DFT results

At the r2SCAN, without spin-orbit coupling, averaged at 300 K, over all directions level, EuB2O4 (Pccn, #56) (remark: or more) shows an avg. mh* of 50.00 mₑ.